compound; space group; theory; result
La4AsPTe2; P2/m; r²SCAN+rVV10; (ρλ)_max (worst transport axis) 33.8 ×10⁻¹⁶ Ω m²
Y8SiTe3Se3; R-3m; r²SCAN+rVV10; (ρλ)_max (worst transport axis) 56.4 ×10⁻¹⁶ Ω m²
AuPt3Pd4; C2/m; r²SCAN; "(ρλ)_max (worst transport axis) 9.62 ×10⁻¹⁶ Ω m²; spin polarisation of the current 25 %"
SrCa19; P4/mmm; r²SCAN; (ρλ)_max (worst transport axis) 17.0 ×10⁻¹⁶ Ω m²
Pd4SnGe; Pnma; r²SCAN; (ρλ)_max (worst transport axis) 24.7 ×10⁻¹⁶ Ω m²
YFeRhGe2; I-4m2; r²SCAN; (ρλ)_max (worst transport axis) 46.3 ×10⁻¹⁶ Ω m²
Ag2RhCa4; R-3m; r²SCAN; (ρλ)_max (worst transport axis) 23.9 ×10⁻¹⁶ Ω m²
MnRuIr2; I4/mmm; r²SCAN; (ρλ)_max (worst transport axis) 25.1 ×10⁻¹⁶ Ω m²
GaSr2Ge; P21/m; r²SCAN; (ρλ)_max (worst transport axis) 108 ×10⁻¹⁶ Ω m²
ZrVFe; Amm2; r²SCAN; (ρλ)_max (worst transport axis) 165 ×10⁻¹⁶ Ω m²
Hf3CBi2; Immm; r²SCAN+rVV10; (ρλ)_max (worst transport axis) 52.9 ×10⁻¹⁶ Ω m²
Ga2Rh4MgY; P4/mmm; r²SCAN; (ρλ)_max (worst transport axis) 21.8 ×10⁻¹⁶ Ω m²
Ti2Se2S; R-3m; r²SCAN+rVV10; (ρλ)_max (worst transport axis) 72.3 ×10⁻¹⁶ Ω m²
TaReSi; P-62m; r²SCAN; (ρλ)_max (worst transport axis) 21.1 ×10⁻¹⁶ Ω m²
PdNi2MnN; P4/mmm; r²SCAN; "(ρλ)_max (worst transport axis) 11.8 ×10⁻¹⁶ Ω m²; spin polarisation of the current 6 %"
Sn2Pt2Sr3; Pbcm; r²SCAN; (ρλ)_max (worst transport axis) 120 ×10⁻¹⁶ Ω m²
ordered NbTe1.5Se0.5; P-6m2; r²SCAN+rVV10; "(ρλ)_max (worst transport axis) 182 ×10⁻¹⁶ Ω m²; spin polarisation of the current 2 %"
PaCs6O6; R-3; r²SCAN+rVV10; "(ρλ)_max (worst transport axis) 94.6 ×10⁻¹⁶ Ω m²; spin polarisation of the current -100 %"
GaFeGe; Fddd; r²SCAN; "(ρλ)_max (worst transport axis) 18.5 ×10⁻¹⁶ Ω m²; spin polarisation of the current 52 %"
CuHfGe; I4/mmm; r²SCAN; (ρλ)_max (worst transport axis) 22.8 ×10⁻¹⁶ Ω m²
Al3Hf2Ge2; C2/m; r²SCAN; (ρλ)_max (worst transport axis) 29.1 ×10⁻¹⁶ Ω m²
Fe5MnTa6; Immm; r²SCAN; "(ρλ)_max (worst transport axis) 15.7 ×10⁻¹⁶ Ω m²; spin polarisation of the current 26 %"
In3Y2Ba; P4/mmm; r²SCAN; (ρλ)_max (worst transport axis) 56.6 ×10⁻¹⁶ Ω m²
ScCuB; Cmcm; r²SCAN; (ρλ)_max (worst transport axis) 54.7 ×10⁻¹⁶ Ω m²